Computed values

monoclinic PdHfTe2 (P2_1/c) | r²SCAN+rVV10 | energy above the convex hull: 42 meV/atom | cohesion energy: 4.84 eV/atom | ρ: 8.35 g/cc | spin-orbit-corrected formation energy per atom: -0.795 eV/atom
CsNa2YCl6 (R3) | r²SCAN+rVV10 | E_f: -2.41 eV/atom
hexagonal Nb4InC2Sb (P-6m2) | DFT-r2SCAN | E_f: -0.49 eV/atom
Y2GaAs (Cmcm) | DFT-r2SCAN | D(EF): 0.38 per eV per atom